DD-r²SCANH run on ZnIn3AsTe4 (space group P1) finished: calculated max. energy gap near EF = 1.621 eV, calculated electronic gap between occupied and empty levels = 1.621 eV